DFT results

We ran r2SCAN on N_{i} diffusion in fluorite calcium fluoride (path: the lowest for long-range travel, charge -1) (remark: a rival form or path lies close; the supercell may bias an open shell's anisotropy; not checked against measurements) and found that its strain derivative of the migration barrier for biaxial strain in the (001) plane (tensile positive), minimum over orientations is -52 meV/%, its rate of change of the diffusion barrier with equibiaxial tensile strain in the (001) plane, highest value over orientations is -35 meV/%, its min. dE_m/dε over orientations (uniaxial stress ∥ [110], tensile ε > 0) is -32 meV/% and its maximum strain derivative of the migration barrier over orientations, uniaxial stress along [110] (tensile strain positive) is 6 meV/%. When Cr_{i} diffusion in theta-alumina (path: the lowest for long-range travel along one line, charge 0) is calculated with PBEsol (remark: a rival form or path lies close; the supercell may bias an open shell's anisotropy; not checked against measurements), the ∂E_m/∂ε_biax in the (001) plane, tensile strain positive is 22 meV/% and the slope of the hopping barrier versus tensile strain for uniaxial loading along [100] is 1 meV/%.